First-principles data

Q: What does r²SCAN give for InCu$_{3}$Y$_{4}$ [Pmm2]?
A: The shear modulus of elasticity is 19.3 GPa, the Young's modulus is 52.9 GPa, the ν is 0.37, the density is 5.92 g cm⁻³, the bulk modulus B is 67.4 GPa and the A$_{U}$ is 3.6.

Q: What does r²SCAN+rVV10 give for Cs2AlBS4 [Fddd]?
A: The mean Cs Bader volume is 38.4 Å³, the mean Al Bader volume is 5.0 Å³, the mean B Bader volume is 4.2 Å³ and the mean S Bader volume is 34.3 Å³.

Task: estimate the r²SCAN result for ZrPd6Pt2 [C2/m].
Answer: Drude plasma frequency 3.56 eV, RMS Fermi velocity 2.81 ×10⁵ m/s, resistivity–mean free path product (ρλ) 13.5 ×10⁻¹⁶ Ω m², lowest plasma frequency ω$_{p}$ 3.21 eV, ħω_p (max) 3.98 eV and figure of merit ρλ along the optimal transport axis 11.4 ×10⁻¹⁶ Ω m²

Q: What does r²SCAN give for La2PdAu [Amm2]?
A: The hyperbolic spectral bandwidth Δ(ħω) is 0.00 eV and the absorptive part ε$_{2}$ of the interband dielectric function averaged from 800 to 2500 nm is 28.

Task: estimate the r²SCAN result for Pd$_{4}$Ba$_{2}$Ge$_{3}$Sb [P-4m2].
Answer: electronic density of states N(E$_{F}$) with SO coupling 0.52 per eV per atom

Q: What does r²SCAN give for GdRbCs2F6 [P21/c]?
A: The EFG V$_{zz}$ (Cs) is -4.03 ×10²¹ V/m², the Cs quadrupolar asymmetry parameter η$_{Q}$ is 0.17, the modulus of the cesium nuclear quadrupole coupling e²Qq/h is 0.335 MHz, the Cs NQR frequency ν$_{NQR}$ (highest line) is 0.071 MHz, the EFG V$_{zz}$ (Rb) is 1.00 ×10²¹ V/m² and the Rb quadrupolar asymmetry parameter η$_{Q}$ is 0.73.

Q: What does r²SCAN+rVV10 give for GaMnBa$_{2}$Se$_{5}$ [Cmc2$_{1}$]?
A: The net magnetic moment μ is 0.44 μB per atom.

Q: What does r²SCAN give for Ni$_{12}$GeSb$_{3}$ [P4/mmm]?
A: The volume-normalised absorption cross-section of a small spherical particle in water over 400–700 nm is 20 μm²/μm³ and the volume-normalised absorption cross-section of a small spherical particle in water over 700–1350 nm is 3.0 μm²/μm³.